HSE06 run on TaNbO4 (P21) finished: calculated bandgap energy = 1.17 eV